Relaxed structures from a DFT study of Mn on Ga's site at the Ga core of the perfect 60° dislocation in GaAs (F-43m)

They can include metastable forms and reference structures, such as a clean host or a free molecule. Learned potentials proposed many of the starting structures, and made any amorphous part.

The defect in the dipole's cell (As288Ga287Mn, charge -2, net moment 4 μB), relaxed in r2SCAN:
576
Lattice="18.9511 -19.7375 -0.8986 22.6495 19.7375 0.508 0 0 16.0337" pbc="T T T"
As 24.831 -0.424 -0.239
As 23.022 -3.708 0.003
Ga 18.342 -2.881 -0.005
Ga 25.328 -2.857 0.006
Ga 23.182 -6.169 0.137
As 16.104 -3.754 0.087
As 20.637 -16.859 0.217
Ga 23.017 -16.024 0.211
As 23.184 -13.558 0.24
As 25.605 -10.275 0.229
Ga 20.922 -9.454 0.225
As 20.874 -6.993 0.162
As 27.955 -6.923 0.199
Ga 16.268 -6.195 0.227
As 30.32 -3.454 0.168
Ga 16.086 -16.044 0.293
As 16.259 -13.586 0.342
Ga 25.55 -12.764 0.252
Ga 18.563 -12.745 0.276
As 18.617 -10.288 0.273
Ga 27.952 -9.435 0.266
Ga 30.297 -5.99 0.261
Ga 14.063 -9.484 0.397
As 14.012 -7.059 0.397
Ga 11.647 -3.016 0.421
As 11.142 -0.64 0.387
As 11.782 -10.294 0.524
Ga 32.827 -2.715 0.479
Ga 9.475 -6.367 0.63
As 7.162 -7.044 0.735
As 40.43 -0.441 0.658
As 9.473 -3.983 0.751
Ga 35.772 0.474 0.762
Ga 5.168 -2.854 0.883
As 33.277 -0.291 0.872
As 36.412 2.878 0.88
Ga 1.195 0.442 1.047
Mn 30.731 0.71 1.005
Ga 34.431 7.033 0.981
As 5.706 -0.437 1.078
Ga 8.133 0.332 1.071
As 8.821 2.745 1.141
Ga 32.101 3.939 1.053
As 32.127 6.34 1.081
As 29.892 3.044 1.158
As 11.316 6.003 1.249
Ga 29.813 10.285 1.177
Ga 11.36 3.453 1.265
Ga 13.655 6.924 1.324
Ga 27.557 7.099 1.266
As 13.659 9.443 1.271
As 27.516 9.517 1.275
Ga 16.007 10.268 1.345
As 16.068 12.752 1.349
Ga 25.331 13.593 1.349
Ga 25.484 3.721 1.406
As 18.412 6.148 1.406
As 25.32 6.177 1.355
Ga 20.721 6.977 1.404
As 20.674 9.44 1.378
Ga 22.979 10.277 1.357
As 23.029 12.736 1.386
Ga 18.426 13.553 1.396
As 25.501 16.045 1.427
As 14.451 -0.542 1.545
As 16.26 2.834 1.46
As 23.232 2.859 1.503
Ga 18.567 3.682 1.489
As 18.622 16.016 1.453
Ga 20.993 16.859 1.467
As 21.372 -0.44 1.742
As 28.51 -0.27 1.7
Ga 16.683 0.385 1.664
Ga 23.634 0.414 1.722
As 19.525 -3.717 2.021
As 26.615 -3.646 2.047
Ga 21.803 -2.881 1.978
Ga 14.937 -2.928 2.073
Ga 28.94 -2.687 2.077
Ga 19.523 -16.023 2.229
Ga 22.032 -12.733 2.245
As 22.091 -10.268 2.231
Ga 24.422 -9.448 2.223
As 17.42 -7.017 2.231
As 24.392 -6.975 2.156
Ga 19.699 -6.172 2.158
Ga 26.719 -6.119 2.178
As 17.19 -16.885 2.271
As 19.703 -13.564 2.27
As 29.12 -10.315 2.29
Ga 17.474 -9.465 2.282
As 31.48 -6.884 2.298
Ga 15.153 -12.745 2.362
As 15.191 -10.304 2.385
Ga 12.87 -6.264 2.419
Ga 33.859 -6.115 2.443
As 12.753 -3.85 2.404
As 34.017 -3.638 2.473
Ga 10.635 -9.522 2.55
As 10.614 -7.121 2.606
Ga 36.446 -2.866 2.56
As 36.983 -0.437 2.661
Ga 39.351 0.417 2.661
Ga 6.074 -6.204 2.764
Ga 8.461 -3.092 2.797
As 6.158 -3.771 2.862
Ga 35.376 3.753 2.915
As 33.087 3.028 3.045
As 35.512 6.188 2.968
As 9.049 -0.724 3.099
As 2.265 -0.411 3.05
Ga 4.644 0.439 3.081
As 5.199 2.866 3.111
Ga 7.65 3.623 3.14
Ga 30.985 7.111 3.102
Ga 28.816 3.875 3.182
As 7.759 6.115 3.162
As 28.714 6.296 3.226
Ga 10.14 6.896 3.232
As 30.962 9.518 3.156
Ga 32.071 0.738 3.255
As 12.671 2.706 3.307
Ga 12.491 10.328 3.253
Ga 26.394 10.316 3.295
As 26.423 12.752 3.34
Ga 13.15 0.235 3.427
As 26.635 2.896 3.408
Ga 14.995 3.635 3.421
As 14.883 6.121 3.352
As 21.891 6.156 3.413
Ga 17.214 6.963 3.396
Ga 24.174 6.998 3.362
As 17.184 9.44 3.36
As 24.117 9.452 3.354
Ga 19.514 10.261 3.382
As 19.573 12.727 3.4
Ga 21.901 13.563 3.4
Ga 24.428 16.892 3.446
As 19.779 2.856 3.517
Ga 22.06 3.696 3.489
As 22.095 16.023 3.465
Ga 27.165 0.465 3.617
As 17.908 -0.444 3.716
As 24.894 -0.414 3.732
Ga 20.173 0.408 3.706
As 23.028 -3.701 4.011
Ga 18.343 -2.879 4.004
Ga 25.336 -2.852 4.002
Ga 23.187 -6.163 4.143
As 16.106 -3.752 4.096
As 20.637 -16.858 4.225
Ga 23.017 -16.023 4.22
As 23.187 -13.556 4.248
As 25.61 -10.269 4.237
Ga 20.925 -9.449 4.232
As 20.878 -6.988 4.17
As 27.97 -6.907 4.204
Ga 16.27 -6.192 4.235
As 30.368 -3.408 4.152
Ga 16.104 -16.038 4.29
As 16.27 -13.583 4.347
Ga 25.552 -12.759 4.26
Ga 18.571 -12.741 4.282
As 18.622 -10.284 4.281
Ga 27.958 -9.423 4.273
Ga 30.314 -5.952 4.265
Ga 14.067 -9.477 4.404
As 14.014 -7.054 4.405
Ga 11.646 -3.016 4.43
As 11.141 -0.64 4.396
As 11.785 -10.28 4.534
Ga 32.937 -2.711 4.488
Ga 9.474 -6.369 4.638
As 7.161 -7.048 4.744
As 40.416 -0.432 4.673
Ga 35.993 0.421 4.703
As 9.471 -3.985 4.759
As 33.666 -0.338 4.755
Ga 5.167 -2.854 4.892
As 36.457 2.861 4.87
Ga 34.434 7.05 4.989
As 5.706 -0.436 5.088
Ga 8.133 0.333 5.08
Ga 1.186 0.443 5.059
As 8.821 2.746 5.149
Ga 32.11 4.011 5.053
As 32.12 6.395 5.1
As 29.874 3.17 5.214
Ga 29.814 10.279 5.184
Ga 11.36 3.454 5.273
As 11.317 6.005 5.257
Ga 13.655 6.926 5.332
Ga 27.576 7.066 5.252
As 13.66 9.446 5.279
As 27.524 9.492 5.276
Ga 30.453 0.819 5.364
Ga 25.48 3.724 5.397
As 18.413 6.148 5.415
As 25.325 6.177 5.36
Ga 20.722 6.977 5.412
As 20.674 9.44 5.387
Ga 16.006 10.274 5.354
Ga 22.979 10.277 5.365
As 23.029 12.736 5.395
As 16.064 12.76 5.358
Ga 18.423 13.56 5.406
Ga 25.33 13.594 5.36
As 25.5 16.047 5.437
As 16.261 2.834 5.468
As 23.234 2.857 5.505
Ga 18.568 3.682 5.496
As 18.618 16.024 5.465
Ga 20.989 16.866 5.478
As 14.451 -0.542 5.554
As 21.4 -0.435 5.74
As 28.355 -0.321 5.697
Ga 16.683 0.385 5.673
Ga 23.675 0.415 5.702
As 19.529 -3.712 6.029
As 26.626 -3.641 6.049
Ga 21.808 -2.877 5.984
Ga 14.936 -2.928 6.082
Ga 28.971 -2.718 6.066
Ga 19.527 -16.022 6.24
As 22.094 -10.265 6.238
Ga 24.425 -9.444 6.23
As 17.424 -7.012 6.239
As 24.397 -6.969 6.162
Ga 19.702 -6.168 6.166
Ga 26.726 -6.116 6.181
As 17.195 -16.881 6.279
As 19.705 -13.562 6.278
Ga 22.035 -12.73 6.253
As 29.121 -10.313 6.296
Ga 17.479 -9.46 6.29
As 31.481 -6.881 6.303
Ga 15.167 -12.736 6.365
As 15.197 -10.298 6.392
Ga 12.87 -6.263 6.428
As 12.753 -3.849 6.413
Ga 33.86 -6.12 6.464
As 34.027 -3.644 6.513
Ga 10.636 -9.519 6.561
As 10.614 -7.119 6.616
Ga 36.454 -2.862 6.583
As 37.009 -0.438 6.719
Ga 39.366 0.418 6.708
Ga 32.497 0.661 6.71
Ga 6.073 -6.207 6.773
Ga 8.459 -3.093 6.806
As 6.156 -3.773 6.871
Ga 35.421 3.768 6.887
As 33.144 3.039 6.993
As 35.53 6.2 6.964
As 9.046 -0.725 7.108
As 2.263 -0.409 7.06
Ga 4.642 0.44 7.089
As 5.2 2.867 7.12
Ga 7.65 3.623 7.148
Ga 30.983 7.124 7.128
Ga 28.76 3.91 7.221
As 7.759 6.115 7.17
Ga 10.14 6.897 7.239
As 30.96 9.527 7.175
As 12.671 2.707 7.315
As 28.707 6.322 7.261
Ga 12.491 10.33 7.26
Ga 26.399 10.301 7.298
As 26.425 12.742 7.346
Ga 13.148 0.235 7.435
As 26.6 2.913 7.431
Ga 14.995 3.636 7.429
As 14.883 6.122 7.36
As 21.894 6.154 7.42
Ga 17.214 6.964 7.404
Ga 24.177 6.995 7.369
As 17.183 9.441 7.368
As 24.118 9.449 7.361
Ga 19.513 10.262 7.39
As 19.572 12.729 7.408
Ga 21.9 13.565 7.408
As 19.782 2.855 7.524
Ga 22.063 3.695 7.495
As 22.094 16.025 7.473
Ga 24.426 16.895 7.455
Ga 27.122 0.502 7.648
As 17.917 -0.444 7.72
Ga 20.185 0.407 7.705
As 24.877 -0.42 7.756
As 23.032 -3.701 8.018
Ga 18.344 -2.879 8.011
Ga 25.343 -2.857 8.008
As 16.106 -3.752 8.103
As 20.641 -16.856 8.236
Ga 23.019 -16.022 8.23
As 25.609 -10.27 8.245
Ga 20.927 -9.449 8.24
As 20.88 -6.988 8.178
As 27.964 -6.913 8.212
Ga 16.269 -6.194 8.243
Ga 23.189 -6.163 8.15
As 30.347 -3.426 8.168
Ga 16.104 -16.041 8.296
As 23.187 -13.555 8.256
Ga 25.552 -12.76 8.269
Ga 18.571 -12.742 8.29
As 18.622 -10.284 8.289
Ga 27.956 -9.429 8.281
Ga 30.308 -5.973 8.274
As 16.268 -13.584 8.354
Ga 14.065 -9.483 8.411
As 14.013 -7.058 8.413
Ga 11.646 -3.015 8.438
As 11.139 -0.64 8.404
As 11.783 -10.292 8.54
Ga 32.882 -2.721 8.5
Ga 9.473 -6.368 8.648
As 40.439 -0.439 8.7
As 33.475 -0.298 8.729
Ga 35.886 0.437 8.703
As 7.16 -7.045 8.755
As 9.472 -3.984 8.768
Ga 5.165 -2.853 8.901
As 36.445 2.864 8.869
Ga 32.14 3.946 9.03
Ga 34.435 7.035 8.989
As 5.7 -0.435 9.098
Ga 8.129 0.332 9.09
Ga 1.199 0.444 9.079
As 32.127 6.344 9.096
As 8.819 2.745 9.158
As 29.891 3.137 9.212
Ga 29.812 10.284 9.201
Ga 11.359 3.453 9.281
As 11.316 6.004 9.265
Ga 13.655 6.925 9.34
Ga 27.567 7.076 9.283
As 13.659 9.445 9.286
As 27.52 9.499 9.294
Ga 25.465 3.728 9.437
As 18.413 6.148 9.421
As 25.32 6.179 9.377
Ga 20.722 6.976 9.42
As 20.673 9.441 9.395
Ga 16.007 10.267 9.365
Ga 22.979 10.277 9.372
As 23.027 12.737 9.403
As 16.069 12.751 9.37
Ga 18.426 13.554 9.419
Ga 25.329 13.594 9.364
As 25.498 16.047 9.444
As 16.262 2.834 9.475
As 23.223 2.855 9.521
Ga 18.57 3.681 9.504
As 18.624 16.017 9.482
Ga 20.994 16.862 9.492
As 14.453 -0.543 9.559
As 28.284 -0.361 9.748
Ga 16.687 0.384 9.677
Ga 23.657 0.414 9.723
As 21.389 -0.439 9.752
As 19.529 -3.714 10.037
Ga 21.808 -2.88 9.992
Ga 30.268 0.906 10.045
As 26.616 -3.652 10.064
Ga 14.936 -2.929 10.089
Ga 28.966 -2.762 10.103
Ga 19.524 -16.023 10.248
As 22.092 -10.267 10.247
Ga 24.423 -9.448 10.239
As 17.423 -7.013 10.247
As 24.393 -6.974 10.172
Ga 19.702 -6.169 10.174
Ga 26.722 -6.128 10.192
As 17.19 -16.884 10.286
As 19.704 -13.564 10.286
Ga 22.033 -12.732 10.261
As 29.119 -10.316 10.306
Ga 17.479 -9.461 10.298
As 31.478 -6.887 10.313
Ga 15.169 -12.735 10.374
As 15.196 -10.298 10.4
Ga 12.87 -6.265 10.435
As 12.752 -3.851 10.42
Ga 33.856 -6.122 10.465
As 34.015 -3.641 10.511
Ga 10.635 -9.525 10.567
As 10.613 -7.124 10.623
Ga 36.445 -2.863 10.589
As 36.953 -0.431 10.706
Ga 39.334 0.418 10.701
Ga 6.073 -6.203 10.782
Ga 8.461 -3.092 10.814
Ga 32.549 0.716 10.792
As 6.158 -3.771 10.879
Ga 35.442 3.776 10.897
As 33.155 3.074 11.024
As 35.53 6.204 10.975
As 9.05 -0.725 11.115
As 2.261 -0.41 11.082
Ga 4.641 0.439 11.104
As 5.197 2.867 11.131
Ga 30.995 7.1 11.128
Ga 7.648 3.623 11.158
As 7.758 6.114 11.179
Ga 10.139 6.894 11.248
As 30.964 9.508 11.177
As 12.672 2.706 11.323
Ga 28.785 3.888 11.261
As 28.715 6.305 11.273
Ga 12.49 10.324 11.269
Ga 26.391 10.317 11.306
Ga 13.152 0.235 11.442
As 26.61 2.905 11.449
Ga 14.996 3.635 11.436
As 14.883 6.12 11.367
As 21.889 6.153 11.43
Ga 17.215 6.961 11.413
Ga 24.171 6.996 11.385
As 17.184 9.438 11.378
As 24.115 9.451 11.37
Ga 19.514 10.261 11.401
As 19.573 12.728 11.422
As 26.423 12.752 11.352
Ga 21.901 13.564 11.419
As 19.777 2.854 11.535
Ga 22.057 3.694 11.513
As 22.093 16.024 11.489
Ga 24.426 16.893 11.466
As 17.91 -0.446 11.728
Ga 20.176 0.406 11.717
Ga 27.08 0.484 11.728
As 24.844 -0.43 11.781
As 23.024 -3.706 12.028
Ga 18.343 -2.88 12.019
Ga 25.334 -2.866 12.027
As 16.105 -3.754 12.111
As 20.628 -16.859 12.248
Ga 23.012 -16.025 12.24
Ga 20.924 -9.452 12.249
As 20.876 -6.991 12.187
As 27.958 -6.921 12.224
Ga 23.184 -6.168 12.161
As 30.335 -3.446 12.193
Ga 16.106 -16.042 12.305
As 23.183 -13.558 12.266
Ga 25.549 -12.764 12.278
Ga 18.57 -12.743 12.298
As 18.62 -10.286 12.297
As 25.605 -10.274 12.254
Ga 27.953 -9.435 12.291
Ga 16.268 -6.195 12.251
Ga 30.302 -5.991 12.287
As 16.268 -13.585 12.363
Ga 14.063 -9.484 12.42
As 14.012 -7.059 12.421
Ga 11.647 -3.017 12.446
As 11.143 -0.641 12.41
As 11.781 -10.293 12.548
Ga 32.863 -2.768 12.511
Ga 9.475 -6.369 12.655
As 40.386 -0.43 12.714
As 33.483 -0.348 12.746
Ga 35.889 0.432 12.728
As 7.162 -7.049 12.76
As 9.472 -3.985 12.775
Ga 5.169 -2.853 12.909
As 36.449 2.86 12.881
Ga 34.43 7.034 13.002
As 5.711 -0.437 13.105
Ga 8.136 0.333 13.097
Ga 1.169 0.443 13.089
Ga 32.116 3.941 13.07
As 32.122 6.341 13.113
As 8.822 2.746 13.166
Ga 29.815 10.277 13.203
As 29.887 3.099 13.269
Ga 11.361 3.453 13.289
As 11.316 6.003 13.273
Ga 13.656 6.923 13.348
Ga 27.558 7.091 13.279
As 13.66 9.442 13.295
As 27.517 9.511 13.292
As 18.412 6.146 13.431
As 25.32 6.175 13.384
Ga 20.721 6.974 13.43
As 20.674 9.437 13.403
Ga 16.006 10.27 13.372
Ga 22.978 10.276 13.381
As 23.03 12.735 13.411
As 16.063 12.758 13.378
Ga 18.422 13.561 13.428
Ga 25.33 13.594 13.374
As 16.259 2.833 13.484
As 23.229 2.858 13.532
Ga 18.566 3.68 13.515
Ga 25.48 3.72 13.466
As 18.609 16.028 13.495
As 25.503 16.046 13.452
Ga 20.981 16.866 13.501
As 14.452 -0.543 13.568
Ga 16.684 0.384 13.686
Ga 23.641 0.416 13.749
As 21.377 -0.44 13.763
As 28.288 -0.357 13.784
As 19.526 -3.716 14.046
Ga 21.804 -2.881 14.004
As 26.608 -3.655 14.077
Ga 14.937 -2.929 14.098
Ga 28.954 -2.753 14.124
Ga 24.42 -9.452 14.248
As 24.388 -6.978 14.182
Ga 19.7 -6.171 14.183
Ga 26.716 -6.13 14.204
As 17.17 -16.886 14.306
Ga 19.512 -16.027 14.261
As 19.697 -13.567 14.297
Ga 22.029 -12.735 14.271
As 22.088 -10.27 14.256
As 29.118 -10.319 14.315
Ga 17.478 -9.461 14.307
As 17.421 -7.014 14.256
As 31.474 -6.894 14.325
Ga 15.169 -12.734 14.382
As 15.195 -10.297 14.409
Ga 12.871 -6.264 14.444
As 12.753 -3.85 14.429
Ga 30.206 0.939 14.379
Ga 33.85 -6.124 14.478
As 33.996 -3.643 14.535
Ga 10.638 -9.522 14.577
As 10.615 -7.121 14.632
Ga 36.422 -2.858 14.606
Ga 39.289 0.42 14.733
Ga 6.074 -6.205 14.788
Ga 8.462 -3.092 14.822
As 36.877 -0.418 14.77
Ga 32.602 0.693 14.785
As 6.159 -3.772 14.887
Ga 35.445 3.784 14.905
As 33.169 3.064 15.039
As 35.531 6.209 14.984
As 9.051 -0.725 15.124
As 2.269 -0.413 15.073
Ga 4.646 0.439 15.104
As 5.2 2.866 15.137
Ga 30.989 7.111 15.14
Ga 7.65 3.622 15.165
As 7.758 6.113 15.187
As 30.967 9.518 15.186
As 12.671 2.706 15.332
Ga 28.791 3.963 15.269
As 28.696 6.361 15.275
Ga 10.139 6.893 15.256
Ga 12.49 10.319 15.277
Ga 26.393 10.313 15.315
Ga 14.995 3.635 15.446
As 14.882 6.12 15.377
As 21.891 6.154 15.439
Ga 17.213 6.961 15.421
Ga 24.173 6.998 15.392
As 17.184 9.438 15.384
As 24.116 9.452 15.378
Ga 19.514 10.259 15.407
As 19.575 12.725 15.424
As 26.424 12.75 15.361
Ga 21.903 13.562 15.423
Ga 13.151 0.235 15.451
As 19.777 2.855 15.543
As 26.642 2.886 15.457
Ga 22.058 3.694 15.522
As 22.097 16.021 15.487
Ga 24.429 16.891 15.471
As 17.907 -0.446 15.739
Ga 20.172 0.407 15.73
Ga 27.093 0.432 15.783
